Simulation summary

Formula  Space group  Functional  Result
AuScSe2  R-3m, No. 166  r2SCAN+rVV10  mh* (ab plane) 0.41 m_0; hole eff. mass (c direction) 0.44 m_0
AuF6Mg  C2/c, No. 15  r²SCAN  effective mass of holes in a direction inclined at 15° to [10−1] 35 m_0; hole effective mass along the b axis 39 m_0